Computed values

Q: What does collision-limit rate theory on r2SCAN-D4//ωB97X-D3(BJ) give for the metathesis reaction ZrCl₄ + BH₃ → ZrHCl₃ + BH₂Cl in the gas phase (remark: not checked against measurements; no saddle was found, and the real rate may be far lower)?
A: The upper-bound log₁₀[k∞(100 °C)/(cm³ molec⁻¹ s⁻¹)] is -22.5, the upper-bound log₁₀[k∞(200 °C)/(cm³ molec⁻¹ s⁻¹)] is -19.3, the upper-bound log₁₀[k∞(300 °C)/(cm³ molec⁻¹ s⁻¹)] is -17.3 and the upper-bound log₁₀[k∞(400 °C)/(cm³ molec⁻¹ s⁻¹)] is -15.8.

Task: estimate the DFT-r2SCAN result for an O atom (neighbours In at 2.10 Å (which has 5 O), In at 2.18 Å (6 O), In at 2.25 Å (5 O), In at 2.32 Å (5 O); 1.45 Å from the defect) at an O vacancy holding one H (charge -1; as H on metal; the missing O was bonded to 3 In and 1 Zn; nearest metals Zn at 1.7 Å, In at 2.1 Å, In at 2.4 Å, In at 2.5 Å and In at 3.5 Å) in amorphous phase of In-Ga-Zn-O with 3:1:2 cation stoichiometry (remark: such values missed their lab check; a learned potential made the glass; it may ionize in a larger cell; metals trap two of the electrons, and in HSE06 such forms are almost never as stable as charge +1; the sign means little, as η is near 1).
Answer: NQCC C_Q for ¹⁷O -2.90 MHz and quadrupolar asymmetry parameter ηQ 0.91

Task: estimate the RPBE result for an isolated W adatom on a monolayer of Mo grown pseudomorphically on W(110) (remark: not checked against measurements; the added element's arrangement is assumed).
Answer: lowest hopping diffusion barrier 0.713 eV

Q: What does transition-state theory on r2SCAN+rVV10 (no better than guessing on published processes) give for the initial uptake of HfCl4 after the inhibitor (dimethylamino)trimethylsilane (100 Pa; a full layer wherever it stays) on pristine Cu(111) against a β-Si₃N₄(0001) surface carrying 6.0 OH and 6.0 NH groups per nm² (gas-phase precursor at a pressure of 10 Pa) (remark: this method missed its lab check on sticking probabilities; first steps on ideal surfaces, not a film's selectivity; the limits are for a further step that takes 1 s or no time; the slab has a lower form; this approach missed its lab check on selectivity; uptake on hydroxylated Si3N4 is rough)?
A: The lower limit of log10 of the uptake rate on Cu(111) over that on hydroxylated Si₃N₄ at 150 °C is 12.3, the lower limit of log10 of the uptake rate on Cu(111) over that on hydroxylated Si₃N₄ at 250 °C is 7.8, the lower limit of log10 of the uptake rate on Cu(111) over that on hydroxylated Si₃N₄ at 350 °C is 4.8, the upper limit of log10 of the uptake rate on Cu(111) over that on hydroxylated Si₃N₄ at 150 °C is 15.3, the upper limit of log10 of the uptake rate on Cu(111) over that on hydroxylated Si₃N₄ at 250 °C is 13.3 and the upper limit of log10 of the uptake rate on Cu(111) over that on hydroxylated Si₃N₄ at 350 °C is 12.0.

Q: What does DFT-HSE06 give for a Ge atom (bonded to 2 O at 1.85 to 1.96 Å and 3 Ge at 2.49 to 2.66 Å; 0.3 Å into the Ge from the interface) in a stack of (001)Ge/Al₂O₃ structure (remark: one small model of the interface)?
A: The IAO partial charge on Ge in the ground state is 0.72 e.

Q: What does ωB97M-V//r2SCAN+rVV10 give for an atomic O adsorbate on Ge(110) capped with one H per top Ge atom (coverage 0.74 per nm², reacted: OH (with H from the surface, on Ge)) (remark: not checked against measurements; other products may be lower)?
A: The reactive adsorption energy relative to the gas-phase molecule (negative = exothermic) is -5.30 eV.

Q: What does DFT-r2SCAN give for an O atom (of a hydroxyl; neighbours In at 2.12 Å (which has 6 O), In at 2.12 Å (5 O); H at 0.992 Å; 0.99 Å from the defect) at interstitial H (charge -1; as a hydroxyl; nearest metals In at 2.6 Å, In at 2.6 Å, In at 2.6 Å, In at 2.7 Å and In at 3.4 Å) in amorphous phase of In-Ga-Zn-O with 10:1:1 cation stoichiometry (remark: such values missed their lab check; a learned potential made the glass; it may ionize in a larger cell; metals trap two of the electrons, and in HSE06 such forms are almost never as stable as charge +1)?
A: The NQCC C_Q for ¹⁷O is 6.84 MHz and the quadrupolar asymmetry parameter ηQ is 0.48.

Task: estimate the DFT-HSE06 result for a boron substitutional on zinc in B4 ZnO (using elemental reference phases for the atomic chemical potentials) (remark: not checked against measurements).
Answer: formation energy for EF in the middle of the band gap -2.12 eV, stable charge state q at midgap EF 1 e and E_form at the VBM (q = +1) -3.40 eV